As2 Ca2 Mg1 [Cmc2₁, #36] by r²SCAN+rVV10 shifted to the HSE06 gap -> refractive index along the a axis at 589 nm 3.19, refractive index at 589 nm for light polarized along b 3.21, n_c(589 nm) 3.18
Ir5 Sb5 Ta4 [I4̄, #82] by r²SCAN shifted to the HSE06 gap -> ordinary-ray index of refraction at a wavelength of 589 nm 4.66, n_c(589 nm) 4.67
Cs2Ti5O11 [C2/m] by r²SCAN shifted to the HSE06 gap -> index of refraction at 589 nm along a principal axis tilted 43° from a 1.97, refractive index at 589 nm for light polarized along b 1.98, n(589 nm) at 14° from c 2.10
C₂₁H₁₅N₃O [P1̄, #2] by r²SCAN+rVV10 shifted to the HSE06 gap -> index of refraction at 27° to the b-axis for a wavelength of 589 nm 1.64, n(589 nm) at 23° from c 2.06, index of refraction at 589 nm along a principal axis tilted 32° from a 2.41
Bi1 Mg1 Na1 S3 [P2₁/m, #11] by r²SCAN shifted to the HSE06 gap + SOC -> index of refraction at 589 nm along a principal axis tilted 22° from a 3.21, refractive index at 589 nm for light polarized along b 3.59, n(589 nm) at 22° from c 3.72
Ag1 Au1 F6 Pt1 [P3̄1c, #163] by r²SCAN shifted to the HSE06 gap + SOC -> ordinary-ray index of refraction at a wavelength of 589 nm 2.24, n_c(589 nm) 2.10
As2 Cl1 La5 O10 [C2/m, #12] by r²SCAN shifted to the HSE06 gap -> n(589 nm) at 5° from c 1.99, refractive index at 589 nm for light polarized along b 2.04, n (λ = 589 nm, E nearly ⊥ bc) 2.06
Pb2OBrF [Cmme] by r²SCAN shifted to the HSE06 gap -> refractive index along the a axis at 589 nm 2.30, refractive index at 589 nm for light polarized along b 2.25, n_c(589 nm) 2.26
O9 Ta3 Y1 [P1, #1] by r²SCAN shifted to the HSE06 gap -> index of refraction at 46° to the b-axis for a wavelength of 589 nm 2.11, index of refraction at 589 nm along a principal axis tilted 22° from a 2.12, n(589 nm) at 17° from c 2.13
Gd1 H1 Se1 [P6̄m2, #187] by r²SCAN shifted to the HSE06 gap -> ordinary-ray index of refraction at a wavelength of 589 nm 2.96, n_c(589 nm) 2.98
double perovskite Sr₂NdBiO₆ by r²SCAN shifted to the HSE06 gap -> refractive index at 589 nm nearly normal to the ab plane 2.03, refractive index at 589 nm for light polarized along b 2.05, index of refraction at 589 nm along a principal axis tilted 3° from a 2.05
C₅H₆N₃NaO₇ [P2₁/m, #11] by r²SCAN+rVV10 shifted to the HSE06 gap -> index of refraction at 589 nm along a principal axis tilted 30° from a 1.47, n(589 nm) at 16° from c 2.02, refractive index at 589 nm for light polarized along b 2.06
Ca3 N2 [C2/m, #12] by r²SCAN shifted to the HSE06 gap -> n_c(589 nm) 2.47, refractive index at 589 nm for light polarized along b 2.48, RI (589 nm, ⊥ bc plane) 2.56
K1 P1 Pd1 S4 [P4₂/mnm, #136] by r²SCAN+rVV10 shifted to the HSE06 gap -> ordinary-ray index of refraction at a wavelength of 589 nm 2.29, n_c(589 nm) 2.03
Cl9 Li2 Pb1 Rb3 [P3̄m1, #164] by r²SCAN+rVV10 shifted to the HSE06 gap -> ordinary-ray index of refraction at a wavelength of 589 nm 1.91, n_c(589 nm) 2.21
RbLaPuBr6 [P-31c] by r²SCAN+rVV10 shifted to the HSE06 gap -> ordinary-ray index of refraction at a wavelength of 589 nm 2.02, n_c(589 nm) 1.76
At1 Br2 In1 [C2/m, #12] by r²SCAN+rVV10 shifted to the HSE06 gap -> index of refraction at 589 nm along a principal axis tilted 36° from a 2.21, refractive index at 589 nm for light polarized along b 2.39, n(589 nm) at 50° from c 2.48
Cs1 K1 S3 V1 [C2/m, #12] by r²SCAN+rVV10 shifted to the HSE06 gap -> refractive index at 589 nm for light polarized along b 2.06, index of refraction at 589 nm along a principal axis tilted 10° from a 2.29, n(589 nm) at 48° from c 2.63
Rb2 S4 Ta1 Tl1 [I4̄, #82] by r²SCAN+rVV10 shifted to the HSE06 gap -> ordinary-ray index of refraction at a wavelength of 589 nm 2.34, n_c(589 nm) 2.19
C₁₀H₇BrN₂O₂ [P1̄, #2] by r²SCAN+rVV10 shifted to the HSE06 gap -> index of refraction at 25° to the b-axis for a wavelength of 589 nm 1.56, index of refraction at 589 nm along a principal axis tilted 41° from a 1.92, n(589 nm) at 43° from c 3.62
C₁₆H₁₆N₄O₆S₂ [P1̄, #2] by r²SCAN+rVV10 shifted to the HSE06 gap -> index of refraction at 48° to the b-axis for a wavelength of 589 nm 1.68, index of refraction at 42° to the b-axis for a wavelength of 589 nm 1.90, index of refraction at 589 nm along a principal axis tilted 30° from a 1.93
C15H9NO2 [P-1] by r²SCAN+rVV10 shifted to the HSE06 gap -> index of refraction at 589 nm along a principal axis tilted 21° from a 1.64, index of refraction at 13° to the b-axis for a wavelength of 589 nm 2.12, n(589 nm) at 35° from c 2.15
O4 Se1 Tl1 [R32, #155] by r²SCAN shifted to the HSE06 gap -> ordinary-ray index of refraction at a wavelength of 589 nm 1.92, n_c(589 nm) 1.97
WMoTe3Se [P-6m2] by r²SCAN shifted to the HSE06 gap + SOC -> ordinary-ray index of refraction at a wavelength of 589 nm 4.61, n_c(589 nm) 3.80
Bi1 In1 K2 O4 [P2/m, #10] by r²SCAN shifted to the HSE06 gap + SOC -> index of refraction at 589 nm for light polarized perpendicular to the ab-plane 2.12, refractive index at 589 nm for light polarized along b 2.25, refractive index along the a axis at 589 nm 2.32
Ac2 Ce1 Rb3 Te6 [C2/m, #12] by r²SCAN+rVV10 shifted to the HSE06 gap -> index of refraction at 589 nm for light polarized perpendicular to the ab-plane 2.18, refractive index at 589 nm for light polarized along b 2.31, refractive index along the a axis at 589 nm 2.31
Ag1 Cl2 Na1 [R3̄m, #166] by r²SCAN shifted to the HSE06 gap -> ordinary-ray index of refraction at a wavelength of 589 nm 1.82, n_c(589 nm) 1.81
Al1 Cl6 Ir1 [C2, #5] by r²SCAN+rVV10 shifted to the HSE06 gap -> index of refraction at 589 nm for light polarized perpendicular to the ab-plane 1.95, refractive index along the a axis at 589 nm 2.05, refractive index at 589 nm for light polarized along b 2.06
Co1 Rb1 S3 Ti1 [P2₁/m, #11] by r²SCAN shifted to the HSE06 gap -> n(589 nm) at 55° from c 3.26, refractive index at 589 nm for light polarized along b 2.77, index of refraction at 589 nm along a principal axis tilted 30° from a 2.61
TlScGeCl6 [P312] by r²SCAN+rVV10 shifted to the HSE06 gap -> ordinary-ray index of refraction at a wavelength of 589 nm 2.04, n_c(589 nm) 1.98
Ag2 F6 Pd1 Sr1 [P2₁/c, #14] by r²SCAN shifted to the HSE06 gap -> refractive index at 589 nm for light polarized along b 1.76, n(589 nm) at 29° from c 1.78, index of refraction at 589 nm along a principal axis tilted 38° from a 1.92
Rb3 Se3 Te1 V1 [R3m, #160] by r²SCAN+rVV10 shifted to the HSE06 gap -> ordinary-ray index of refraction at a wavelength of 589 nm 2.97, n_c(589 nm) 3.01